Calculated properties

crystal, symmetry, case, method, remark, result
diffusion of the interstitial C along the coincidence interface of Al-terminated θ-CuAl2(001) with two sheets of graphene, -, "matched at 3:20 surface cells, rotated by 15°, graphene strained by 3.5% and -0.4%", RPBE+D4, the same calculation in r2SCAN missed its lab check; an idealized interface; its electronic state is unsure; its dispersion energy is unsure, defect formation energy at the boundary minus that of the same defect in bulk CuAl2 0.03 eV
O-transfer channel of the gas-phase Ir(CH2CHCH2)(CO)2 + N2O reaction leading to IrO(CH2CHCH2)(CO)2 + N2, -, -, CCSD(T)//ωB97X-D3(BJ), "the same calculation in ωB97M-V missed its lab check on activation energies; a far lower saddle may exist; its basis overbinds saddles with such heavy atoms, so the barrier is probably too low", "TS enthalpy at 298 K relative to separated reactants (singlet pathway, step 1 of 2) 161.1 kJ mol⁻¹"
"rearranged form of bare monoclinic HfO2(001), then modified (O replaced by 2 F: 0.9 per nm²)", -, "recoil ejection of Hf from the surface, kick along the outward normal to the Hf atom, which has 5 Hf-O and 1 Hf-F bonds to the surface and lies 1.20 Å below the highest atom, 1.06 nm² cell at 0 K, one trajectory after a recoil of 18.36 eV", r2SCAN molecular dynamics, -, "off-normal angle of the HfFO2 trajectory as it gets clear of the surface 19 °; translational kinetic energy of HfFO2 parallel to the surface at the moment of escape 0.26 eV; internal kinetic energy E_kin,int of HfFO2 on clearing the surface 1.02 eV; E_kin of the slab at the instant the ejected HfFO2 clears the surface 1.54 eV; largest displacement of any substrate atom when the HfFO2 fragment breaks free of the surface 1.30 Å"
hexagonal BN, -, "O–B complex (ON–BN), at the measured lattice, charge 0, spin 1/2, about C1 symmetry, nucleus: N with 3 B at 1.44 to 1.45 Å, 3.25 Å from the atom with the most spin", r2SCAN on HSE06 geometries, in a test radical the isotropic part was over 25% off the all-electron value, isotropic ¹⁴N hfcc 3.94 MHz; dipolar hyperfine coupling T of ¹⁴N (A∥ = A_iso + 2T) 0.96 MHz
"alpha-cristobalite SiO2 (101) surface, single silanol coverage 4.9 /nm²", -, "reaction O-Ru(C5H5)* + O3 → O-Ru(C5H5O3)* (oxidant's insertion; following O-H* + RuCp2 → O-Ru(C5H5)* + CpH; the grafted Ru is bonded to one O and one OH of the surface), 1.63 nm² cell", RPBE//r2SCAN+rVV10, not checked against measurements, reaction energy from separated reactants to product -0.24 eV
amorphous gallium zinc oxide with an atomic Ga:Zn ratio of 5:1, -, "O atom (bonded to 3 Ga; 2.85 Å from the defect) at an O vacancy (charge +2; the missing O was bonded to 3 Ga; nearest metals Ga at 2.2 Å, Ga at 2.3 Å, Ga at 2.4 Å, Ga at 2.9 Å and Ga at 3.3 Å)", DFT-r2SCAN, "not checked against measurements; a learned potential made the glass; without the cell's charged background, about 0.2 eV higher per unit of positive charge; with the core hole its sign may differ", "O 1s binding energy shift without final-state effects, relative to the O average in the defect-free film 0.00 eV; initial-state contribution to the O 1s binding energy shift, referenced to the same atom with no defect present 0.31 eV"
reaction Si3H8* → SiH3SiHSiH3* + H* on Si-terminated IrSi(011) (axes b < a < c) precovered with 4.4 PF3 per nm², -, 1.57 nm² cell, harmonic transition-state theory on RPBE//rev-vdW-DF2, "the reactant is unbound in this method, so this means little", log10 of the forward rate constant in s⁻¹ at 200 °C -15.8; log10 of the forward rate constant in s⁻¹ at 300 °C -11.3; log10 of the forward rate constant in s⁻¹ at 400 °C -8.2
a-InGaZnO (In:Ga:Zn = 1:2:1), -, "Ga atom (bonded to 4 O; 3.30 Å from the defect) at an O vacancy holding one H (charge -1; as H on metal; the missing O was bonded to 1 In, 1 Ga and 1 Zn; nearest metals In at 1.6 Å, Zn at 1.9 Å, Ga at 2.1 Å, Ga at 3.1 Å and Ga at 3.3 Å)", HSE06 on r2SCAN geometries, "such values missed their lab check; a learned potential made the glass; it may ionize in a larger cell; metals trap two of the electrons, and in HSE06 such forms are almost never as stable as charge +1; includes a lasting rearrangement of the glass; the sign means little, as η is near 1", ⁷¹Ga quadrupolar coupling constant C_Q -8.3 MHz
monoclinic ZrO2, P21/c, "Tc on Zr's site, charge 0, spin 3/2, about C1 symmetry, nucleus: O with 3 Zr at 2.08 to 2.16 Å, 2.77 Å from the atom with the most spin", r2SCAN on HSE06 geometries, -, ¹⁷O quadrupole coupling constant 1.59 MHz; Voronoi spin population of the atom 0.034 electrons
GaN, -, "Ga–P complex (Ga(i)–P(N)), net spin 1 μB at charge +2 and 0 μB at charge +1", DD-r2SCAN, "one charge is never the lowest (negative U); such barriers missed their lab check, and real ones can be far lower", "classical e⁻ capture barrier (CCD curve crossing, q_initial = +2) 0.27 eV; activation barrier for capture of an electron at charge +2, Marcus model 0.14 eV; classical hole-capture energy barrier from the crossing of the configuration-coordinate curves, initial charge +1 0.56 eV; Marcus barrier height for hole trapping at the defect with charge +1 0.42 eV"
hafnon (HfSiO4), -, "P–Al complex (PSi–AlSi), charge -1, spin 1/2, about C1 symmetry, nucleus: P with 4 O at 1.60 to 1.69 Å, part of the defect and with the most spin", DFT-HSE06, this charge is never the stable one, Voronoi spin population of the atom 0.480 electrons; local s-channel spin population (PAW-sphere projection) 0.130 electrons; p-projected spin magnetization within the atom's PAW sphere 0.164 electrons; d-orbital spin population in the atom's PAW sphere 0.045 electrons
GaSb (F-43m) at a substitutional Si doping level of 5.5×10²⁰ cm⁻³ (Ga-site dopant fraction x = 3.12%), -, "periodic array of neutral dopants, at the undoped r2SCAN+rVV10 lattice, no spin-orbit coupling", DFT-r2SCAN, not checked against measurements, "v_doped/v_undoped (band velocity at the Fermi surface, supercell folding corrected) 0.98; Bloch character of the unfolded band at the Fermi energy 84 %; Si band character at EF 5.2 %; percentage contribution of the replaced atom to the undoped band at the Fermi level 1.5 %"